1. Ga5P2As2Sb (space group Cm), -3% isotropic strain within the (001) plane: DFT-PBEsol directional harmonic mean hole mass ⟨1/m_h*⟩⁻¹ 0.233 m_0, strain energy 18.47 meV/atom, average in-plane stress (tensile positive) -4.382 GPa
2. LiAgGa2S4 (space group I-42m), +1.2% isotropic strain within the (001) plane: DFT-PBEsol (remark: doubtful) directional harmonic mean hole mass ⟨1/m_h*⟩⁻¹ 0.592 m_0
3. TiO2 (space group P3121), under uniaxial strain of +0.5% in the [0001] direction: WC (remark: doubtful: the cells may differ in a second way, such as a distortion that only some of them made, so their differences needn't come from the stated change) directional harmonic mean hole mass ⟨1/m_h*⟩⁻¹ 2.086 m_0, strain energy -6.598 meV/atom, uniaxial stress σ (positive in tension) 2.171 GPa [experimental value: unstrained TiO2 (anatase, I41/amd): hole mass 0.8 m_e]
4. GeSi2N4 (space group Pm), +1.6% biaxial strain in the (001) plane, other dimensions held: GFN1-xTB (tight binding) directional harmonic mean hole mass ⟨1/m_h*⟩⁻¹ 1.954 m_0, strain energy 6.828 meV/atom, average in-plane stress (tensile positive) 5.696 GPa